Simulation summary

- Fe2O5Te (P2_1/c): r2SCAN+U calculated minimum direct band gap 2.57 eV
- Fe2MgSe4 (P222): r2SCAN+rVV10 calculated minimum direct band gap 1.16 eV